Simulation summary

baddeleyite (ZrO₂), Ga(Zr)–Ta(Zr) center, charge +1, spin 1/2, about C1 symmetry, nucleus: Zr with 7 O at 2.04 to 2.30 Å, 2.3 Å from the atom with the most spin by r2SCAN on HSE06 geometries (remark: a lower, rearranged state exists; the isotropic part lacks core polarization; in a test radical the isotropic part was over 25% off the all-electron value) → Zr-91 spin-dipolar hyperfine constant A_dip (A∥ = A_iso + 2A_dip) 0.59 MHz